Simulation summary

Task: estimate the r²SCAN result for a B atom occupying a C lattice site (B_C) (site 1 of 3) in Y4C5 (space group Pbam, #55) (1-in-20 replacement).
Answer: substitutional energy 1.16 eV

Task: estimate the r²SCAN result for a Bi atom occupying a Ti lattice site (Bi_Ti) in anatase (TiO2) (1-in-10 replacement).
Answer: substitutional energy 8.30 eV

Task: estimate the AM05 result for a Se atom occupying an As lattice site (Se_As) (next to 4 Ga) in Ga4BAs5 (space group I-4, #82) (1-in-15 replacement) (remark: doubtful: it includes the strain energy of another functional's geometry).
Answer: substitutional energy 0.56 eV

Q: What does rVV10 give for an Au atom occupying a Hg lattice site (Au_Hg) (site 2 of 2) in BeHg3Te4 (space group Amm2, #38) (1-in-12 replacement) (remark: doubtful: it includes the strain energy of another functional's geometry)?
A: The substitutional energy is 0.32 eV.

Q: What does WC give for Hg substituting for Cd in stannite Cu2CdGeSe4 (space group I-42m) (1 in 5) (remark: doubtful: it includes the strain energy of another functional's geometry)?
A: The substitutional energy is 0.63 eV.

Q: What does r²SCAN+rVV10 give for a Zn atom occupying an In lattice site (Zn_In) (6-fold site) in brownmillerite Ba2In2O5 (1-in-8 replacement)?
A: The substitutional energy is 2.28 eV.

Q: What does HSE give for a Zn atom occupying a Pd lattice site (Zn_Pd) in La2CoPdC (space group P4/mmm, #123) (1-in-6 replacement)?
A: The substitutional energy is 1.08 eV.

Q: What does GGA-PBEsol give for Al substituting for Sn in NiCuSn2 (space group P-3m1) (1 in 18)?
A: The substitutional energy is 0.09 eV.

Task: estimate the LDA result for Sn substituting for Sb (site 2 of 2) in BaAgSb (space group P-6m2) (1 in 12) (remark: doubtful: it includes the strain energy of another functional's geometry).
Answer: substitutional energy 0.83 eV

Task: estimate the PET-OMAD-S (machine-learned potential) result for Ge substituting for In (site 1 of 2) in InGaAs2 (space group I-42m) (1 in 8).
Answer: substitutional energy 0.63 eV

Task: estimate the r²SCAN+rVV10 result for an Au atom occupying an Ir lattice site (Au_Ir) in Sr2CaLaIr (space group P4/mmm, #123) (1-in-6 replacement) (remark: doubtful: it includes the strain energy of another functional's geometry).
Answer: substitutional energy -0.51 eV

Task: estimate the PET-OMAD-S (machine-learned potential) result for a B atom occupying a Ga lattice site (B_Ga) (site 1 of 7) in Ga7P3Sb4 (space group Cm, #8) (1-in-21 replacement).
Answer: substitutional energy 0.99 eV